Computed values

a-InGaZnO4 (low density, 5.53 g/cc), Ga atom (bonded to 4 O at 1.78 to 1.97 Å), defect-free, melt-quenched sample 8 by LAK on r²SCAN geometries (remark: such values missed their lab check; a learned potential made the glass; the sign means little, as η is near 1) -> ⁷¹Ga NMR quadrupolar coupling parameter C_Q -21.5 MHz
H2O + SiCl(SiH3)3 → HCl + Si(OH)(SiH3)3 (in water), solutes in molecular (undissociated) form, 1 M in pure water, implicit solvation only by DLPNO-CCSD(T)/CBS//B3LYP-D4 plus ωB97M-V/SMD solvation (remark: checked against only a few measurements) -> ΔG of reaction (25 °C) 24.1 kJ/mol
In-Ga-Zn oxide (amorphous, 4:1:1 metal atomic ratio), O atom (bonded to 3 In; 3.88 Å from the defect) at an O vacancy holding two H (charge +2; as one H on metal and a hydroxyl; the missing O was bonded to 2 In, 1 Ga and 1 Zn; nearest metals In at 1.6 Å, Ga at 2.4 Å, In at 2.5 Å, Zn at 2.8 Å and In at 3.7 Å) by LAK on r²SCAN geometries (remark: such values missed their lab check; a learned potential made the glass) -> ¹⁷O NMR quadrupolar coupling parameter C_Q 3.70 MHz
In-Ga-Zn oxide (amorphous, 1:3:2 metal atomic ratio), O atom (bonded to 1 In and 2 Ga at 1.83 to 2.19 Å), defect-free, melt-quenched sample 4 by r²SCAN (remark: such values missed their lab check; a learned potential made the glass) -> ¹⁷O NMR quadrupolar coupling parameter C_Q 5.61 MHz, asymmetry parameter of the nuclear quadrupole interaction 0.56
loss of I⁻ from SiI4 on gas-phase electron attachment to leave neutral SiI3 by CCSD(T)//ωB97X-D3(BJ) (remark: not checked against measurements) -> 0 K thermochemical threshold energy -0.21 eV
CH3C(C)CH adsorbed on the W(110) surface by rev-vdW-DF2 -> Bader net charge Q_ads -1.57 e, ΔWF on adsorption, 1.14 nm² per adsorbate -0.55 eV, highest unscaled harmonic adsorbate frequency ω_max 3031 cm⁻¹
bare cubic TaN(100), distorted, C atom (bonded to 2 C and O, and to Ta of the surface) of intact adsorbed hexafluoroacetylacetone (enol), coverage 0.65 per nm² by PBEsol ΔSCF on r²SCAN+rVV10 geometries (remark: its lab check passed, but had no case like this; the thin slab distorts; the surface is metastable, as it has a lower form; the slab is probably too thin, so it may be 0.4 eV off) -> carbon 1s electron binding energy below the Fermi level after calibration against a single experimental peak 286.39 eV
gas-phase DEA reaction RuCl(OH) + e⁻ → Ru(OH)⁻ + Cl by PBE0-D3(BJ)//ωB97X-D3(BJ) (remark: not checked against measurements; a ground state's spin is unsure) -> 0 K thermochemical threshold energy 3.35 eV
RuAl(110) surface carrying 12.0 adsorbed oxygen atoms per nm², with no adsorbates beforehand, reaction 1/2 O2(g) → O(surface), simulation cell with a 1.00 nm² cross-section parallel to the surface by r²SCAN+rVV10 (remark: this method missed its lab check; a rebuilt layer, which a real surface needn't reach; r2SCAN+rVV10's magnetism here may be an artefact; this coverage is unstable against its neighbours, or a lower structure was missed) -> integral reaction energy at this coverage, averaged from zero coverage -3.69 eV, mean ΔE_rxn from 8.0 nm⁻² up to this coverage -3.56 eV
In-Ga-Zn oxide (amorphous, 2:1:1 metal atomic ratio), O atom (bonded to 1 In, 2 Ga and 1 Zn at 1.86 to 2.36 Å), defect-free, melt-quenched sample 4 by r²SCAN (remark: such values missed their lab check; a learned potential made the glass) -> ¹⁷O NMR quadrupolar coupling parameter C_Q -2.95 MHz, asymmetry parameter of the nuclear quadrupole interaction 0.36
Pt/o-Hf0.5Zr0.5O2/Pt stack in short circuit ((001)-oriented Pca2_1 film, (111)-oriented metal), 8 cation planes thick, ordered alloy, fcc Pt strained to fit the film, abrupt single-domain model, polarization counted from cubic fluorite, at the interface that the polarization points toward by r²SCAN+rVV10 (remark: not checked against measurements; the electrode is strained by up to 5.7%; an electrode reconstructed) -> distance between the film's outermost cation plane and the first electrode plane 2.36 Å, buckling of the first electrode layer 0.08 Å, Bader charge per unit area of the electrode half nearer the interface -2.70 e/nm², average Bader charge of the film's outermost O atoms -1.18 e, maximum vertical offset Δz of the film's O from its outermost cations (positive toward the electrode) 0.23 Å
sublimation 1/2 Rh2(cod)2Cl2(s) → RhC8ClH12(g), P21/c molecular crystal with 4 formula units in the primitive unit cell by PBE0-D4//rev-vdW-DF2 (remark: the same calculation in rev-vdW-DF2 missed its lab check on differences between like compounds) -> ΔE_sub (static, no vibrations) 184.9 kJ/mol, enthalpy of sublimation at 298 K, estimated as the static sublimation energy minus 2RT 179.9 kJ/mol
gas-phase reaction GeMe3(NEtMe) → GeMe3 + NEtMe by a collision-limit estimate on PBE0-D3(BJ) (remark: not checked against measurements) -> common logarithm of an upper bound on the high-pressure-limit rate constant in s⁻¹ at 200 °C -13.0, common logarithm of an upper bound on the high-pressure-limit rate constant in s⁻¹ at 300 °C -7.3, common logarithm of an upper bound on the high-pressure-limit rate constant in s⁻¹ at 400 °C -3.3
reaction Ir(EtCp)(cod)* → Ir(cod)* + (EtCp)* on Ir(111) precovered with 1.2 (EtCp) per nm², 1.61 nm² cell, cod: 1,5-cyclooctadiene by RPBE//rev-vdW-DF2 (remark: the barrier may be too high, as the path starts above the reactants' lowest state; any barrier to entering the layer is left out; the saddle is mainly another motion than the bond's breaking) -> Ea,app (from the gas-phase reactant) 2.38 eV
reaction ZrO(OH)(g) + e⁻ → ZrO⁺(g) + OH(g) + 2e⁻ by r²SCAN-D4//ωB97X-D3(BJ) (remark: not checked against measurements) -> 0 K thermochemical threshold energy 11.94 eV
Si-substituted HfO2 with the tetragonal P42/nmc structure and an Si cation fraction of 6.25%, polar-phase (001) in-plane lattice, ε∥ = +1%, this phase in its lowest-energy epitaxial orientation, single quasirandom Hf30Si2O64 supercell by r²SCAN+rVV10 (remark: the tetragonal cell is distorted, and is tetragonal only on average) -> ECN(Si) 4.0, mean Si bond length 1.668 Å, ECN(Hf) 6.3, mean Hf bond length 2.118 Å, ECN(O) 2.9, mean O bond length 2.063 Å